Calculated properties

Crystal & System & Theory & Result \\
\hline
first transition state in the aqueous cleavage of the Si-O bond of Si(CH3)3-OSi(OH)3 (a cluster model of a silylated oxide or low-k film) by HF & 3 further explicit waters, etchant at 1 mol/L, associative path; at this point: Si-F forms and 2 H transfers & B3LYP-D4/C-PCM & length of the Si–O bond to the leaving group 1.827 angstrom; magnitude of the unstable-mode frequency 303 cm^-1; Si-F distance (forming bond) 2.043 angstrom; angle θ between the incipient bond and the bond to the leaving group (LG) 170 deg \\
the first transition state in the aqueous cleavage of the Si-O bond of Si(OH)F2-OSiH3 (a cluster model of SiO2) by HF2⁻ & 3 further explicit waters, etchant at 1 mol/L, associative path; at this point: Si-F forms & B3LYP-D4/C-PCM & length of the Si–O bond to the leaving group 1.615 angstrom; magnitude of the unstable-mode frequency 77 cm^-1; Si-F distance (forming bond) 2.393 angstrom; angle θ between the incipient bond and the bond to the leaving group (LG) 79 deg \\
intermediate in the aqueous cleavage of the Si-O bond of Si(C2H5)(OH)2-OSiH3 (a cluster model of a low-k film or a silane's monolayer) by water & 3 further explicit waters, in pure water, associative path; at this point: adduct & B3LYP-D4/C-PCM & length of the Si–O bond to the leaving group 1.780 angstrom \\
transition state of the gas-phase reaction Si(CH3)3(OCH3) + Si(OH)3(Si(OH)3) → Si(CH3)3(Si(OH)3) + Si(OH)3(OCH3) & singlet path; second reactant: a molecular model of an oxygen vacancy, which is an Si-Si bond; surface modeled: silica & ωB97X-D3(BJ) & bond-breaking Si···O distance 1.79 angstrom; Mayer bond order of the breaking Si–O bond 0.69; breaking Si–Si bond length 3.01 angstrom; Mayer bond order (MBO) of the Si–Si bond being broken 0.35; r_Si–Si (bond being formed) 3.18 angstrom; Mayer bond order of the forming Si-Si bond 0.28 \\
the third transition state in the aqueous cleavage of the Si-O bond of Si(OSi(OH)3)(OH)2-OSi(OH)3 (a cluster model of SiO2) by HF2⁻ & 3 further explicit waters, etchant at 1 mol/L, associative path; at this point: Si-O breaks & B3LYP-D4/C-PCM & length of the Si–O bond to the leaving group 2.280 angstrom; magnitude of the unstable-mode frequency 140 cm^-1 \\
first transition state in the aqueous cleavage of the Si-O bond of Si(OH)2F-OSiH3 (a cluster model of SiO2) by NH2OH (by its O) & 3 further explicit waters, etchant at 1 mol/L, associative path; at this point: Si-O forms & B3LYP-D4/C-PCM & length of the Si–O bond to the leaving group 1.627 angstrom; magnitude of the unstable-mode frequency 82 cm^-1; Si-O distance (forming bond) 2.629 angstrom; angle θ between the incipient bond and the bond to the leaving group (LG) 80 deg \\
third transition state in the aqueous cleavage of the Si-O bond of Si(OH)2F-OSiH3 (a cluster model of SiO2) by H3PO4 with H3O⁺ & 3 further explicit waters, etchant at 1 mol/L, its parts already together, associative path; at this point: Si-O breaks & B3LYP-D4/C-PCM & length of the Si–O bond to the leaving group 2.265 angstrom; magnitude of the unstable-mode frequency 122 cm^-1 \\
fourth transition state in the aqueous cleavage of the Si-O bond of Si(NHSiH3)(OSiH3)(OH)-OSiH3 (a cluster model of silicon oxynitride) by acid hydrolysis with H3O⁺ & 3 further explicit waters, etchant at 1 mol/L, associative path; at this point: Si-O breaks & B3LYP-D4/C-PCM & length of the Si–O bond to the leaving group 2.393 angstrom; magnitude of the unstable-mode frequency 89 cm^-1 \\